DFT results

| formula | symmetry | case | theory | remark | result |
|---|---|---|---|---|---|
| amorphous InGaZnO4 with 6.9 OH per nm² | - | C atom (bonded to 3 H and Al; C-Al 1.97 Å) of intact adsorbed AlMe3, coverage 0.86 per nm² | r2SCAN on r2SCAN+rVV10 geometries | one small patch, and a learned potential made the glass; the surface is metastable, as it has a lower form; at best metastable, as a reacted form is lower | Bader charge of C (ground state) -0.68 e; Bader charge of C (with the core hole, counting its charge) -1.32 e; adsorbate's gain of Bader electrons with the core hole (which overstates the charge transfer) 0.08 |
| amorphous Si3N4 with 4.3 NH2 and 4.3 NH per nm² | - | reaction Mo(CO)6 → MoC6O6(NH2)* (in which the surface's Si-N bond parts, with what it took from the surface in brackets) at a full inhibitor layer of HCOOH (bound by HCOOH + NH2* → CHO2* + NH3; 4.3 per nm²), less one molecule per cell,, 1.16 nm² cell | r2SCAN+rVV10 | an unconfirmed saddle; one patch of a glass that a learned potential made; the slab has a lower form | Bader charge of the reacting Si atom at the transition state 3.18 e; Bader charge of the reacting N atom at the transition state -1.72 e; Bader charge of the reacting C atom at the transition state 0.92 e; Bader charge of the reacting O atom at the transition state -1.30 e |
| Cu | Fm-3m | solute W on the (111) surface, unreconstructed, with the B step (close-packed, with a triangular microfacet), on the vicinal (332) surface with terraces 11.7 Å wide, one W per 7.6 Å of step, with W in place of a step-edge Cu atom | DFT (PBEsol) | - | magnetic moment of W 0.9 μB |
| α-quartz O$_{2}$Si | - | nearest-neighbor As$_{\mathrm{Si}}$–N$_{\mathrm{O}}$ pair, charge 0, atom: As with 1 N at 1.66 Å and 3 O at 1.72 to 1.73 Å, part of the defect | r2SCAN ΔSCF | such values missed their lab check | core-level As 3d binding-energy shift (relative to As on Si's site at charge +1) -2.47 eV; initial-state part of the As 3d shift (relative to As on Si's site at charge +1) -2.39 eV; final-state (screening) part of the As 3d shift (relative to As on Si's site at charge +1) -0.08 eV |
| 2×1-reconstructed Ge(100) with both atoms of each dimer terminated by one H apiece | - | SiH2Cl2 adsorbed, surface cell area 1.28 nm², p = 10 Pa | transition-state theory on optB88-vdW//r2SCAN+rVV10 | not checked against measurements | log10 of the equilibrium fractional coverage by the intact molecule, ignoring reactions (250 °C) -8.8 |
| hydroxylated ($\bar{1}$11) surface of monoclinic ZrO$_{2}$, with 4.5 bridging OH groups per nm² | - | reaction O-H* + Ru(tmm)(CO)3 → O-Ru(CO)3(tmm·H)* (Ru(tmm)(CO)3 = tricarbonyl(trimethylenemethane)ruthenium) at a full inhibitor layer of trimethoxy(propyl)silane (bound by Si(nPr)(OMe)3 + H* → SiC5H13O2* + CH4O; 2.3 per nm²), surface cell area 1.33 nm², p = 10 Pa | transition-state theory on rev-vdW-DF2//r2SCAN+rVV10 | not checked against measurements; from a constrained structure, not a true saddle; the final products' energy is unknown; with estimated vibrations | log10 of the net rate per site in s⁻¹, ignoring competing reactions (150 °C) -41.1; log10 of the net rate per site in s⁻¹, ignoring competing reactions (250 °C) -33.4; log10 of the net rate per site in s⁻¹, ignoring competing reactions (350 °C) -28.1 |
| a single Ru adatom at a B step (with a triangular microfacet) of Ru(0001) | - | - | transition-state theory on RPBE with PBEsol's prefactor | the same calculation in r2SCAN+rVV10 missed its lab check on barriers; functionals disagree on its spin | rate per path of hopping along the step's foot (25 °C) 200 s⁻¹; rate per path of hopping along the step's foot (100 °C) 19000 s⁻¹; rate per path of hopping along the step's foot (250 °C) 3.3e+06 s⁻¹; rate per path of hopping along the step's foot (400 °C) 5.9e+07 s⁻¹ |
| the reaction CH2CC* → CHCC* + H* on Si-terminated IrSi(011) (axes b < a < c) | - | - | harmonic transition-state theory on r2SCAN+rVV10//rev-vdW-DF2 | the same calculation in rev-vdW-DF2 missed its lab check on barriers | log10 of the forward rate constant in s⁻¹ (200 °C) 0.0; log10 of the forward rate constant in s⁻¹ (300 °C) 2.3; log10 of the forward rate constant in s⁻¹ (400 °C) 3.9; log10 of the backward rate constant in s⁻¹ (300 °C, per site at unit coverages) 4.0 |
| one Rh atom adsorbed on O-covered TiN(111) (1 ML O at the positions of the next N plane) | - | - | r2SCAN+rVV10 | an idealized termination | distance to the nearest O atom (at its lowest site) 2.12 Å; height above the clean surface's outermost atom (at its lowest site) 1.00 Å; Bader charge (at its lowest site) 0.25 e; magnitude of its Hirshfeld spin moment (at its lowest site) 0.00 μB |
| clean Si(001)-2×1 at an in-plane strain of +3.0% | - | reaction SiH3CH3(g) → SiH2CH3* + H* (dissociative adsorption) at the two atoms of one dimer (bare Si and bare Si), lateral cell area of 2.51 nm² | RPBE//r2SCAN+rVV10 | not checked against measurements | adsorption energy before reaction (negative if bound) 0.04 eV; reaction energy (from the separated reactants to the product) -1.73 eV |
| O vacancy near the interface of HfO$_{2}$/SiO$_{2}$ on the Si(001) substrate | - | 0.3 Å into the Si from interface 1, the upper (001) face of Si against SiO2, total charge 0, reaction: among the atoms of Si-Si + HCl, a step that breaks Si-Si, Hf-Cl and O-H and forms Si-H, Si-Cl and Si-H | r2SCAN+rVV10 | one path at one site in one model; a more direct path may be much lower; an end point may not be fully relaxed; more than one step, with one saddle converged; not checked against measurements | energy of the transition state relative to the neutral site alone and HCl in the gas 0.51 eV |
| monoclinic (P21/c) ZrO2 with Si on 6.25% of the cation sites | - | clamped to the polar phase's (111) plane at +2% biaxial strain, in its own lowest orientation, one quasi-random Zr30Si2O64 cell | r2SCAN+rVV10 | - | density 5.830 g/cm³; effective polar phonon frequency 344 cm-1 |
| amorphous HfO$_{2}$ surface with an OH density of 6.7 nm⁻² | - | tetrakis(ethylmethylamido)hafnium adsorbed on a full inhibitor layer of aniline (bound by aniline + OH* → C6H6N* + H2O; 4.2 per nm²), less one molecule per cell,, surface cell area 1.19 nm², p = 10 Pa | transition-state theory on r2SCAN+rVV10 | not checked against measurements; crowded by its periodic images; one patch of a glass that a learned potential made; with estimated vibrations | log10 of the equilibrium fractional coverage by the intact molecule, ignoring reactions (250 °C) -8.1 |
| amorphous oxide of Ga and Zn in the atomic ratio 1:1 | - | O atom (bonded to 2 Ga and 2 Zn; 3.07 Å from the defect) at an O vacancy (charge 0; the missing O was bonded to 1 Ga and 3 Zn; nearest metals Ga at 1.6 Å, Zn at 1.8 Å, Zn at 2.5 Å, Zn at 2.7 Å and Ga at 3.6 Å) | LAK on r2SCAN geometries | such values missed their lab check; a learned potential made the glass | quadrupole coupling C_Q of ¹⁷O 3.35 MHz |
| amorphous In-Ga oxide (In:Ga = 1:1) | - | In atom (bonded to 6 O at 2.10 to 2.28 Å), defect-free, quenched sample 1 | HSE06 on r2SCAN geometries | such values missed their lab check, which had only other elements; a learned potential made the glass | quadrupole coupling C_Q of ¹¹⁵In 108 MHz |
| bare W(110) substrate | - | ordered monolayer of the phosphonic acid C11H25O4P (R-PO(OH)2 → RPO3H* + ½ H2, R = 11-hydroxyundecyl), molecular coverage 4.04 nm⁻², 2 per periodic cell | optB88-vdW on rev-vdW-DF2 geometries | this kind of calculation missed its lab check; such changes were mostly too negative; noisy by about 0.05 eV | change in work function on coating -3.05 eV |
| adsorbate-free Mo(110) | - | Co atom (in C5H5Co; bonded to 5 C, and to 4 Mo of the surface) of the adsorbed product of the step Co(C5H5)(CO)* → Co(C5H5)* + CO* (earlier: CoCp(CO)2 dissociates at its bond to CO), adsorbate coverage of 0.89 per nm² | RPBE ΔSCF on r2SCAN+rVV10 geometries | not checked against measurements; the product may have lower forms; less sure for a transition metal in a compound | core-level Co 2p3/2 binding-energy shift (relative to Co bonded to 7 C in gaseous CoCp(CO)2, after adding the adsorbate-free surface's work function) -3.25 eV |
| CFBrI → CFI + Br (gas phase) | - | - | PBE0-D3(BJ)//ωB97X-D3(BJ) | not checked against measurements | bond dissociation energy at 0 K 2.30 eV |
| bare MgO(100) | - | reaction SiMe3(NMe2) → SiMe3* + NMe2* (dissociative adsorption), 1.41 nm² cell | rev-vdW-DF2//r2SCAN+rVV10 | r2SCAN+rVV10 missed its lab check on barriers; the saddle covers only part of the step | activation barrier (from the adsorbed state) 1.32 eV; transition-state energy (relative to the separated reactants) 0.66 eV; reverse barrier (from an intermediate) 0.15 eV; overall barrier (largest rise from any state to a later one) 1.32 eV |
| cubic C | Fd$\bar{3}$m | Al$_{\mathrm{C}}$ center, in the q = -1 charge state | DFT (PBEsol) | - | distance from Al to C (the 4 nearest C) 1.77 Å; stretching force constant between Al and C (the 4 nearest C) 27.3 eV/Å² |
| Al substituting for Sc at the coincidence interface of Al$_{3}$Sc(111) with N-terminated TiN(111) | - | most favourable site, a single antisite atom per 0.87 nm², 1:4 in-plane cell ratio, misoriented by 0°, TiN strained -3.4%/-3.4% | DFT (r2SCAN) | an idealized interface, with no sites tried inside the TiN | shortest Al-N distance from the antisite atom 1.96 Å; Bader charge of the Al antisite atom 1.77 e; Hirshfeld magnetic moment of the Al antisite atom 0.00 μB; Voronoi volume of the Al antisite atom 12.1 Å³ |
| glassy ZrSiO$_{4}$ | - | reaction Si-O + H2O → Si-OH + H-O of one molecule with one Si-O bond, at a representative 1.67 Å Si–O bond, with the attacked Si coordinated by 4 O, and the leaving O by 1 Si and 2 Zr at 126° and 129° to that bond | transition-state theory on r2SCAN+rVV10 | not checked against measurements; a learned potential made the glass; other bonds change too; may be several orders of magnitude too high; the search is unsure in glasses with a metal; the attacked bond doesn't fully break; no tunnelling or back reaction | log10 of the rate per bond in s⁻¹ (in equilibrium with the gas at 1 bar, 25 °C) -23.5 |
| reaction Ni(iPr-amd)* → Ni* + iPr-amd* on Ni/Si-terminated NiSi(111) | - | iPr-amd: N,N'-diisopropylacetamidinate | r2SCAN+rVV10//rev-vdW-DF2 | this method puts whole depositions too far uphill | reaction energy (each species adsorbed separately) -0.13 eV |
| Si-H bond cleavage in Si(GeH$_{3}$)$_{2}$(OH)-H (SiGe cluster model) by aqueous HF | - | associative pathway, 3 additional explicit waters, etchant concentration 1 mol/L | ωB97M-V/SMD//B3LYP-D4 | this method missed its lab check | Gibbs energy of the reactant complex relative to the separated reactants (25 °C) 16.0 kJ/mol; Gibbs energy of the first transition state relative to the separated reactants (Si-F forms and 2 H transfers, 25 °C) 55.8 kJ/mol; Gibbs energy of the intermediate relative to the separated reactants (adduct, 25 °C) 54.8 kJ/mol; Gibbs energy of the second transition state relative to the separated reactants (Si-H breaks and H transfer, 25 °C) 69.7 kJ/mol; Gibbs energy of the product complex relative to the separated reactants (25 °C) -72.5 kJ/mol |